Sc2YGa3N6 (space group Cm) / PBE / mean bond length between the Y site and its 5 nearest neighbours 2.314 angstrom